DFT results

| Compound | Symmetry | Theory | V/N [A^3/atom] |
|---|---|---|---|
| Ga3AlInAsSb4 | Cm | GGA-PBE | 30.1 |
| GaAl5AsP5 | Pmm2 | GFN1-xTB (tight binding) | 21.6 |